First-principles data

Formula & Symmetry & Theory & Computed band gap [eV] \\
\hline
Sr$_{2}$ScBiO$_{6}$ & R$\bar{3}$, #148 & LC-ωPBE & 9.7 \\